wurtzite aluminum nitride, O at the N position complexed with Be at the Al position, charge 0, Cs symmetry by r²SCAN → mean separation of the defect's beryllium atom from 3 neighbouring nitrogen atoms 1.723 Å, mean separation of the defect's oxygen atom from 3 neighbouring aluminum atoms 1.852 Å, net integrated spin magnetization 0 μB